DFT results

Calculations on rutile TiO2 with 2 Ti replaced by Al and 1 oxygen vacancy in a supercell of 16 formula units (most stable candidate in the search, +1% biaxially strained (001) layer with Cm symmetry, rutile prototype axes with b ≥ a) with DFT (PBEsol) (remark: not checked against measurements; the rutile cell can't hold a distortion that may lower it; functionals disagree on whether it's polar; undoped rutile TiO2 comes out much too soft; includes local shifts around the defects) yield a mean polar displacement Δ_Ti along a of 0.037 Å, a mean polar displacement Δ_Ti along b of 0.037 Å and an average Ti polar off-centering along c of 0.047 Å.

With r2SCAN+rVV10, we obtain for Dy-substituted anatase TiO2 with 2 Dy on the Ti sublattice and 1 vacancy on the O sublattice per 8 f.u. (most stable configuration found, fully relaxed cell, P1 symmetry, ideal anatase axes with a ≤ b) (remark: not checked against measurements; the anatase cell is probably only metastable; the anatase cell is partly reconstructed; an anion lies between two sites, so this means little; includes local shifts around the defects) a mean polar displacement Δ_Ti along a of 0.048 Å, a mean polar displacement Δ_Ti along b of 0.004 Å, an average Ti polar off-centering along c of 0.054 Å and a point-charge polarization with formal ionic charges of 12.2 μC/cm2.